Relaxed structures from a DFT study of Ru substituting for Co at the coincidence interface of Si-terminated CoSi2(111) with N-terminated WC-type TaN(0001)

They can include metastable forms and reference structures, such as a clean host or a free molecule. Learned potentials proposed many of the starting structures, and made any amorphous part.

A slab (Co34N48RuSi70Ta36), relaxed in r2SCAN with the first 45 atoms held:
189
Lattice="9.3964 3.255 0 -7.5171 6.51 0 0 0 36.38" pbc="T T F"
Ta 7.834 2.741 13.385
Ta 1.243 6.477 13.397
Ta -1.62 7.061 13.447
Ta -4.402 7.584 13.423
Ta 0.34 1.654 13.502
Ta 5.021 3.206 13.506
Ta 2.19 3.766 13.502
Ta -0.641 4.386 13.514
Ta -3.502 4.877 13.504
Ta 6.88 5.431 13.491
Ta 4.037 5.917 13.502
Ta 3.084 8.672 13.487
N -1.221 1.073 14.719
N 1.466 8.096 14.665
N -2.223 3.815 14.759
N 5.325 4.849 14.752
N -0.349 6.086 14.77
N -5.903 7.038 14.83
N 4.295 7.526 14.759
N -1.121 8.677 14.821
N 3.455 2.626 14.873
N 0.604 3.313 14.901
N 2.375 5.402 14.858
N -3.159 6.54 14.853
Si 0.085 7.573 15.648
Si -4.241 7.507 15.932
Si 1.646 4.193 16.083
Si -0.588 0.895 16.301
Si -2.207 4.074 16.448
Si 5.314 4.475 16.415
Si 3.679 7.435 16.369
Co -2.213 6.383 16.715
Co -6.064 6.495 16.767
Co 6.92 2.899 16.895
Co 3.489 3.047 16.857
Co 1.75 6.306 16.904
Co -0.223 3.015 17.001
Co 5.385 6.49 17.513
Si -0.274 5.268 17.642
Si -4.089 5.486 17.621
Si 1.522 8.485 17.634
Si -2.158 1.924 17.802
Si 5.203 1.877 17.822
Si 1.625 2.029 17.787
Si 3.479 5.184 17.825
N 1.542 0.548 6.513
N 6.242 2.172 6.504
N 3.427 2.716 6.516
N 0.609 3.262 6.521
N -2.211 3.803 6.524
N 8.124 4.349 6.513
N 5.307 4.886 6.523
N 2.492 5.427 6.514
N -0.333 5.969 6.507
N -3.156 6.51 6.512
N 4.364 7.598 6.52
N 1.545 8.142 6.5
Ta 3.112 1.078 7.578
Ta 0.295 1.626 7.587
Ta 7.812 2.709 7.565
Ta 4.995 3.249 7.584
Ta 2.178 3.792 7.588
Ta -0.644 4.336 7.591
Ta -3.465 4.875 7.592
Ta 6.874 5.423 7.594
Ta 4.058 5.961 7.593
Ta 1.237 6.503 7.567
Ta -1.587 7.045 7.571
Ta 3.113 8.674 7.578
N 1.546 0.539 9.144
N 6.243 2.166 9.133
N 3.429 2.708 9.148
N 8.127 4.347 9.144
N 2.493 5.413 9.145
N -0.334 5.957 9.137
N -3.154 6.499 9.143
N 1.551 8.132 9.128
N 0.609 3.253 9.154
N -2.212 3.794 9.157
N 5.308 4.878 9.156
N 4.368 7.585 9.152
Ta 7.815 2.714 10.536
Ta 1.236 6.502 10.54
Ta -1.587 7.046 10.549
Ta 3.113 1.078 10.553
Ta 0.297 1.63 10.57
Ta 4.996 3.251 10.568
Ta 2.177 3.79 10.571
Ta -0.647 4.337 10.576
Ta -3.468 4.873 10.576
Ta 6.873 5.427 10.578
Ta 4.056 5.958 10.577
Ta 3.114 8.674 10.558
N 1.54 0.534 12.001
N -1.255 1.105 11.991
N 6.249 2.165 11.976
N 3.439 2.707 12.006
N 0.612 3.267 12.024
N -2.214 3.808 12.03
N 5.311 4.867 12.024
N 2.49 5.401 11.996
N -0.342 5.971 11.979
N -3.158 6.495 11.992
N 4.35 7.582 12.02
N 1.55 8.13 11.952
Si 7.146 2.971 19.212
Si -5.999 6.29 19.152
Si -2.166 6.253 19.152
Si 1.561 6.272 19.195
Si -0.307 3.011 19.268
Si 3.429 3.014 19.252
Si 5.275 6.147 19.614
Co -4.085 5.13 19.854
Co 1.537 8.442 19.931
Co 1.569 1.898 20.029
Co 5.28 1.877 20.04
Co -0.323 5.191 19.958
Co 3.375 5.135 20.099
Co 7.21 5.128 20.058
Si -0.302 0.817 20.792
Si -2.178 4.094 20.784
Si 1.504 4.064 20.821
Si -4.1 7.282 20.759
Si -0.326 7.342 20.78
Si 3.386 7.361 20.788
Si 5.3 4.014 20.861
Si -4.092 5.151 22.246
Si 1.545 1.909 22.332
Si 5.307 1.897 22.346
Si -0.327 5.168 22.301
Si 1.541 8.421 22.286
Si 3.412 5.159 22.38
Si 7.176 5.154 22.364
Co -4.096 7.304 23.03
Co -0.335 0.816 23.084
Co -2.221 4.09 23.068
Co 1.537 4.074 23.121
Co 5.289 4.069 23.141
Co -0.319 7.334 23.082
Co 3.429 7.349 23.079
Si -2.199 6.249 23.843
Si -0.349 2.994 23.853
Si 3.414 2.972 23.879
Si 7.187 2.988 23.862
Si -5.985 6.247 23.853
Si 1.55 6.255 23.861
Si 5.301 6.25 23.869
Si -4.089 7.321 25.271
Si -0.325 0.842 25.382
Si -2.221 4.098 25.361
Si 1.554 4.077 25.41
Si 5.297 4.07 25.43
Si -0.317 7.328 25.385
Si 3.402 7.349 25.374
Co 3.417 2.913 26.226
Co -0.372 3.029 26.154
Co 7.228 3.004 26.158
Co 1.557 6.244 26.175
Co 5.293 6.232 26.195
Co -5.959 6.282 26.168
Co -2.221 6.28 26.163
Si -4.093 5.075 26.791
Si 1.43 1.964 26.93
Si 5.42 1.957 26.928
Si -0.331 5.179 26.942
Si 7.184 5.155 26.948
Si 1.556 8.419 26.948
Si 3.418 5.141 26.95
Ru -4.092 7.18 27.829
Si -0.335 3.014 28.473
Si 7.194 3.005 28.485
Si 3.419 3.124 28.512
Si -2.063 6.25 28.494
Si -6.113 6.257 28.507
Si 1.531 6.257 28.48
Si 5.297 6.328 28.515
Co 1.552 1.934 29.244
Co 5.304 1.913 29.242
Co 7.151 5.186 29.243
Co -0.356 5.178 29.29
Co 3.444 5.222 29.262
Co 1.565 8.45 29.293
Si -0.383 0.898 29.894
Si -2.13 4.008 29.911
Si 1.543 4.123 29.908
Si 5.313 4.08 29.867
Si 3.336 7.291 29.932
Si -0.291 7.388 29.921
Si 3.426 1.301 30.284

A slab (Co34N48RuSi70Ta36), relaxed in r2SCAN with the first 45 atoms held:
189
Lattice="9.3964 3.255 0 -7.5171 6.51 0 0 0 36.38" pbc="T T F"
Ta 7.834 2.741 13.385
Ta 1.243 6.477 13.397
Ta -1.62 7.061 13.447
Ta -4.402 7.584 13.423
Ta 0.34 1.654 13.502
Ta 5.021 3.206 13.506
Ta 2.19 3.766 13.502
Ta -0.641 4.386 13.514
Ta -3.502 4.877 13.504
Ta 6.88 5.431 13.491
Ta 4.037 5.917 13.502
Ta 3.084 8.672 13.487
N -1.221 1.073 14.719
N 1.466 8.096 14.665
N -2.223 3.815 14.759
N 5.325 4.849 14.752
N -0.349 6.086 14.77
N -5.903 7.038 14.83
N 4.295 7.526 14.759
N -1.121 8.677 14.821
N 3.455 2.626 14.873
N 0.604 3.313 14.901
N 2.375 5.402 14.858
N -3.159 6.54 14.853
Si 0.085 7.573 15.648
Si -4.241 7.507 15.932
Si 1.646 4.193 16.083
Si -0.588 0.895 16.301
Si -2.207 4.074 16.448
Si 5.314 4.475 16.415
Si 3.679 7.435 16.369
Co -2.213 6.383 16.715
Co -6.064 6.495 16.767
Co 6.92 2.899 16.895
Co 3.489 3.047 16.857
Co 1.75 6.306 16.904
Co -0.223 3.015 17.001
Co 5.385 6.49 17.513
Si -0.274 5.268 17.642
Si -4.089 5.486 17.621
Si 1.522 8.485 17.634
Si -2.158 1.924 17.802
Si 5.203 1.877 17.822
Si 1.625 2.029 17.787
Si 3.479 5.184 17.825
Ru 3.112 1.081 5.231
N 1.666 0.581 6.44
N 3.403 2.583 6.442
N -3.25 6.586 6.439
N 6.155 2.136 6.464
N 0.679 3.191 6.481
N -2.206 3.816 6.511
N 8.14 4.327 6.5
N -5.012 4.425 6.479
N 5.286 4.873 6.509
N 2.507 5.405 6.5
N -0.353 5.954 6.495
N 1.55 8.156 6.487
Ta 7.752 2.688 7.535
Ta 0.27 1.612 7.589
Ta 4.995 3.276 7.587
Ta 2.184 3.817 7.589
Ta -0.598 4.296 7.561
Ta -3.444 4.862 7.593
Ta 6.873 5.422 7.581
Ta 4.066 6.021 7.562
Ta 1.236 6.503 7.557
Ta -1.57 7.026 7.576
Ta 3.085 8.669 7.58
Ta 3.112 1.079 7.789
N 1.535 0.536 9.141
N 6.249 2.168 9.123
N 3.43 2.718 9.145
N 0.605 3.257 9.144
N 8.124 4.354 9.141
N 2.487 5.417 9.14
N -0.33 5.961 9.132
N -3.146 6.493 9.141
N 4.366 7.581 9.142
N 1.551 8.127 9.125
N -2.216 3.789 9.152
N 5.314 4.877 9.15
Ta 7.817 2.715 10.528
Ta 1.235 6.502 10.536
Ta -1.583 7.046 10.548
Ta 3.112 1.078 10.591
Ta 0.292 1.631 10.569
Ta 4.999 3.254 10.566
Ta 2.175 3.794 10.569
Ta -0.65 4.338 10.567
Ta -3.468 4.868 10.575
Ta 6.873 5.427 10.573
Ta 4.055 5.955 10.569
Ta 3.112 8.669 10.557
N 1.535 0.532 12.006
N -1.255 1.105 11.988
N 6.251 2.165 11.972
N 3.44 2.712 12.011
N 0.611 3.267 12.019
N -2.215 3.807 12.027
N 5.312 4.867 12.022
N 2.49 5.402 11.993
N -0.341 5.971 11.976
N -3.154 6.491 11.997
N 4.349 7.581 12.015
N 1.55 8.13 11.95
Si 7.144 2.967 19.211
Si -5.998 6.286 19.153
Si -2.17 6.25 19.151
Si 1.558 6.267 19.194
Si -0.306 3.004 19.267
Si 3.427 3.01 19.25
Si 5.277 6.143 19.615
Co -4.085 5.128 19.863
Co 1.537 8.435 19.931
Co 1.573 1.892 20.028
Co 5.275 1.871 20.039
Co -0.327 5.183 19.954
Co 3.375 5.133 20.096
Co 7.211 5.124 20.058
Si -0.299 0.809 20.791
Si -2.177 4.088 20.786
Si 1.504 4.058 20.811
Si -4.099 7.281 20.787
Si -0.329 7.334 20.773
Si 3.386 7.358 20.786
Si 5.299 4.007 20.854
Si 1.546 1.891 22.331
Si 5.299 1.879 22.345
Si -4.088 5.144 22.261
Si -0.333 5.161 22.297
Si 1.54 8.413 22.284
Si 3.408 5.144 22.381
Si 7.178 5.136 22.363
Co -0.335 0.801 23.082
Co -2.213 4.067 23.073
Co 1.525 4.059 23.101
Co 5.288 4.052 23.127
Co -4.097 7.292 23.074
Co -0.324 7.322 23.066
Co 3.426 7.34 23.074
Si -2.207 6.23 23.835
Si 1.548 6.24 23.844
Si 5.3 6.239 23.843
Si -0.348 2.972 23.86
Si 3.408 2.958 23.865
Si 7.181 2.971 23.854
Si -5.977 6.232 23.858
Si -0.349 0.803 25.373
Si -2.201 4.05 25.388
Si 5.284 4.045 25.418
Si 1.546 4.064 25.384
Si -4.092 7.302 25.37
Si -0.333 7.314 25.375
Si 3.421 7.33 25.387
Co -2.214 6.228 26.139
Co 1.544 6.228 26.145
Co 5.302 6.228 26.141
Co 3.397 2.946 26.179
Co -0.313 2.962 26.174
Co 7.183 2.97 26.154
Co -5.983 6.251 26.169
Si 1.539 1.881 26.941
Si 5.311 1.884 26.923
Si -4.097 5.133 26.91
Si -0.341 5.148 26.918
Si 3.43 5.14 26.918
Si 7.175 5.147 26.918
Si 1.541 8.386 26.924
Si 7.169 2.966 28.444
Si -2.204 6.218 28.436
Si 1.547 6.239 28.439
Si 5.302 6.226 28.446
Si 3.39 2.937 28.459
Si -0.294 2.964 28.456
Si -5.99 6.277 28.457
Co -2.167 1.931 29.212
Co 5.277 1.9 29.218
Co -0.338 5.113 29.212
Co 3.438 5.078 29.212
Co -4.157 5.16 29.202
Co 1.57 8.408 29.217
Si -2.275 4.103 29.845
Si 5.37 4.085 29.849
Si 3.415 7.239 29.845
Si -0.446 0.739 29.876
Si 1.546 4.18 29.87
Si -3.992 7.246 29.866
Si -0.336 7.311 29.857
